{"formula": "C14 Laves phase LuOs2", "case": "r2SCAN structure", "xc": "HSE06 + Boltzmann transport with a constant mean free path", "remark": "the same calculation in r2SCAN missed its lab check; a component's sign depends on the scattering that is assumed; so anisotropic that a polycrystal's value can lie far from the mean", "ordinary Hall effect (OHE) coefficient in a weak a-axis magnetic field at 295 K (negative for electrons) [×10⁻¹⁰ m³/C]": 1.09, "ordinary weak-field Hall coefficient at 295 K with the field along the c axis (negative for electron-like carriers) [×10⁻¹⁰ m³/C]": -1.30, "low-field ordinary Hall constant at 295 K, averaged over field directions (positive if hole-like) [×10⁻¹⁰ m³/C]": 0.293}
{"formula": "ZrN", "sg": "Fm-3m, cubic", "xc": "RPBE on rescaled r2SCAN geometries", "Fermi-level density of states D(EF) of the bulk crystal [states/(eV atom)]": 0.344}
{"formula": "bare (110) face of RuAl", "case": "F atom (in FS; bonded to S) of reacted SF4 (split into FS (on Ru), F (on Al) and 2 × F (on Al and Ru)), coverage 1.00 per nm²", "xc": "RPBE ΔSCF on r2SCAN+rVV10 geometries", "remark": "its lab check passed, but had no case like this; other products may be lower", "F 1s core-electron binding energy (CEBE) from EF on a scale anchored to one measured line [eV]": 683.59}
{"formula": "Ru", "sg": "P63/mmc", "case": "slip by 1/3[-12-10] on (10-10)", "xc": "DFT (r2SCAN)", "remark": "not checked against measurements", "γus (normal relaxation only) [mJ/m²]": 1213, "fractional slip displacement at the energy maximum, relaxed only along the plane normal": 0.4, "theoretical shear strength from the maximum slope of the γ-surface slip path, with relaxation only perpendicular to the slip plane [GPa]": 18.41}